First-principles data

According to r²SCAN+U, Li2Cr3(P2O7)2 (P-1, no. 2) has an E_f of -2.4 eV atom⁻¹. According to r²SCAN+rVV10, rock-salt dysprosium bismuthide has an E_f of -1.1 eV atom⁻¹. In the lab, it shows a formation enthalpy of -45 kcal/mol (NaCl type). At the r2SCAN level, KZn3F9 (P6/mmm) shows an E_f of -2.3 eV atom⁻¹. At the r2SCAN level, FrRbAg2F5 (P4/mmm) shows an E_f of -2.0 eV atom⁻¹. At the r2SCAN level, YbAg2Sn (Fm-3m, no. 225) shows an E_f of -0.4 eV atom⁻¹. According to r2SCAN, CuMg14AlO16 (P4/mmm, no. 123) has an E_f of -2.8 eV atom⁻¹. At the r2SCAN level, RbAgO2 (Cmcm) shows an E_f of -0.8 eV atom⁻¹. At the r2SCAN level, BaPt2In (P63/mmc, no. 194) shows an E_f of -0.8 eV atom⁻¹. According to r²SCAN+rVV10, Ba3Al2As4 (C2/c) has an E_f of -1.2 eV atom⁻¹. At the r²SCAN+U level, NH4Cu(HSeO3)2Cl (Pnma, no. 62) shows an E_f of -0.8 eV atom⁻¹. According to r2SCAN, Ti5Pt3 (P63/mcm, no. 193) has an E_f of -0.9 eV atom⁻¹. According to r2SCAN, Y2Pd4Ga5 (Fmmm, no. 69) has an E_f of -0.8 eV atom⁻¹. At the r²SCAN+rVV10 level, CsGdCl4 (P-1, no. 2) shows an E_f of -2.6 eV atom⁻¹. According to r²SCAN+U+rVV10, Cs2CdCrBr6 (I4/mmm, no. 139) has an E_f of -1.5 eV atom⁻¹. According to r2SCAN, Co2NiPd6 (C2/m, no. 12) has an E_f of 0.0 eV atom⁻¹. At the r2SCAN level, CaAl2SiO6 (P1, no. 1) shows an E_f of -3.3 eV atom⁻¹. Experimentally, CaAl2SiO6 (Ca-Tschermak clinopyroxene, C2/c) has a formation enthalpy of -3.4264 eV/atom (298 K). At the r²SCAN+rVV10 level, In2USnSe4 (P2/m, no. 10) shows an E_f of -0.8 eV atom⁻¹. At the r2SCAN level, Sr2AcPaN4 (P2/m, no. 10) shows an E_f of -1.4 eV atom⁻¹. According to r2SCAN, Mg14CrGa (P-6m2) has an E_f of 0.0 eV atom⁻¹. At the r²SCAN+rVV10 level, AgSn2BrCl4 (C2/m, no. 12) shows an E_f of -1.0 eV atom⁻¹. At the r2SCAN level, La2NiZn3 (Pmm2) shows an E_f of -0.3 eV atom⁻¹. According to r2SCAN, Cs4SrMg3F12 (R-3m, no. 166) has an E_f of -3.6 eV atom⁻¹. According to r²SCAN+rVV10, K4Ce3S8 (R-3m, no. 166) has an E_f of -1.8 eV atom⁻¹. At the r2SCAN level, Ca2Ir3ZnSi4 (P-4m2) shows an E_f of -0.8 eV atom⁻¹.